Calculated properties

Compound  Space group  Case  Functional  Remark  Result
Pd2Co4Fe2Mn  P3m1  -  r2SCAN  doubtful: it includes the strain energy of another functional's geometry  E_f 0.09 eV atom⁻¹
Ga4N3As  Cm  -  r2SCAN  -  mean density of states in a window of roughly ±0.2 eV centred on EF 0.058 states/eV per atom
PbSr2(001)  Pnma  15.1 Å thick film  HSE06  -  EA 2.49 eV
CoMnO4(110)  Imma  6.0 Å thick film  HISS  doubtful: this k-mesh is coarse for a metal  IP 7.53 eV
BiZr2Sc2As  I4mm  P_{Bi}, 1 of 5 replaced  PBEsol  -  substitution energy -1.74 eV
lead(IV) oxide (PbO2)  Pnma  (100) slab, 4.1 Å thick film  PBEsol+D3(BJ)  doubtful: it includes the strain energy of another functional's geometry  γ_surf 0.86 J m⁻²
ZrNaS2(11-20)  R-3m  7.2 Å thick film  PBEsol  -  WF 3.62 eV
Zn2MgO3  P3m1  Ag_{Zn} (site 4 of 4), 1 of 16 replaced  r2SCAN  -  lattice constant a 3.256 Å; unit cell dimension c 15.62 Å; average of the 4 shortest interatomic distances from the doping site 2.197 Å; relative change in volume per atom 1.209 %
AlFeCrW(110)  F-43m  8.3 Å thick film  PBEsol  -  mean density of states in a window of roughly ±0.2 eV centred on EF 0.867 states/eV per atom; spin polarization around the Fermi energy -21.03 %; maximum spin magnetic moment on a single atom 2.440 μB
Cu3Zr4(101)  I4/mmm  12.7 Å thick film  PBEsol  -  γ_surf 2.15 J m⁻²
Cu2Ag3(110)  I4/mmm  7.9 Å thick film  HSE12s  -  mean density of states in a window of roughly ±0.2 eV centred on EF 0.220 states/eV per atom
NiCo2Fe(110)  P4mm  3.5 Å thick film  HSE06  -  magnetic moment 1.95 μ_B/atom
Al2Pt7Ca3  C2/m  V_{Pt}^× (7-fold site), 36-atom supercell, referenced to the pure elements  LDA  doubtful: it includes the strain energy of another functional's geometry  defect formation enthalpy ΔHf 2.61 eV
Sn2HgBi2  P4/mbm  (100) surface, 12.9 Å film  MS0  doubtful  WF 4.06 eV
Cu3Pd  P6_3/mmc  H_{i}^×, supercell size: 24 atoms  r2SCAN  -  mean density of states in a window of roughly ±0.4 eV centred on EF 0.284 states/eV per atom
BaIn3Bi2  C2/m  (001) surface, 7.9 Å film  r2SCAN+SOC  -  WF 2.84 eV
HfTi3Ga2  Pmc21  (110) surface, 9.5 Å film  r2SCAN  -  WF 3.36 eV
RhLaP(110)  I4_1md  4.3 Å thick film  r2SCAN+SOC  -  mean density of states in a window of roughly ±0.2 eV centred on EF 0.611 states/eV per atom
In8La3Ca  R3m  -  PBEsol  -  E_f -0.50 eV atom⁻¹
Ga5In3TeSe7  P3m1  Hg_{Ga} (site 3 of 5), 1 of 15 replaced  PBEsol+D3(BJ)  doubtful  cell spin magnetic moment 0.102 μB; maximum spin magnetic moment on a single atom 0.019 μB
Ga4P2NSb  Cm  -  r2SCAN  -  mean density of states in a window of roughly ±0.4 eV centred on EF 0.104 states/eV per atom
Al3PtTaTi  Amm2  Ni_{Pt}, 1 of 6 replaced  HSE06  -  mean density of states in a window of roughly ±0.4 eV centred on EF 0.331 states/eV per atom
ZnK2Cs2Sb2  R-3m  As_{Sb}, 1 of 8 replaced  r2SCAN  -  computed largest energy gap near the Fermi level 1.327 eV; computed E_gap (HOMO-LUMO) 1.327 eV
InZn2Sr  R3m  -  r2SCAN  -  lattice constant a 4.409 Å; unit cell dimension c 17.88 Å
ZrHf4C2N3(100)  C2/m  18.6 Å thick film  HSE12  doubtful: it includes the strain energy of another functional's geometry  γ_surf 2.95 J m⁻²
WNb5CN5  Cm  -  HSE06  -  mean density of states in a window of roughly ±0.4 eV centred on EF 0.157 states/eV per atom
UPb2TeO8  P21/c  neutral Pb vacancy, 24-atom cell  PBEsol  -  mean radial displacement of the defect's first coordination shell (positive outward) 0.145 Å; maximum host-atom displacement 0.581 Å
Cu6NiPt(010)  C2/m  7.3 Å thick film  SOGGA  -  WF 4.83 eV
Pb4Se3Te  C2/m  Se_{Pb}^× (site 5 of 5), supercell size: 32 atoms  r2SCAN  -  computed largest energy gap near the Fermi level 0.489 eV; computed E_gap (HOMO-LUMO) 0.489 eV
PtU(001)  Cmcm  9.9 Å thick film  PBEsol  -  mean density of states in a window of roughly ±0.2 eV centred on EF 2.379 states/eV per atom; spin polarization around the Fermi energy 50.44 %; maximum spin magnetic moment on a single atom 1.672 μB
Al2In3AsSb4(100)  C2  19.8 Å thick film  PBEsol  -  IP 4.85 eV
BaOsF6  R-3m  (11-20) surface, 11.3 Å film  r2SCAN  -  maximum spin magnetic moment on a single atom 1.190 μB